C4H20Cl6Ir2O6 [P-1, triclinic]; SevenNet-0+D3(BJ) (machine-learned potential); average volume per atom: 11 Å³/atom
C4O2Se4 [P21/c, monoclinic], -0.75% biaxial strain in the (010) plane; r²SCAN+D3(BJ); average volume per atom: 19 Å³/atom
Na2SrSnSe4 [I-42m, tetragonal]; PET-MAD-S 1.6 (machine-learned potential); average volume per atom: 29 Å³/atom
Sc2TaNbO8 [Pnc2, orthorhombic], +2.4% biaxial strain in the (001) plane; DFT-PBEsol; average volume per atom: 12 Å³/atom